Computed values

According to r2SCAN+U, Mg4VO5 (space group I4/m) has a volume of 9.5 Å^3/atom.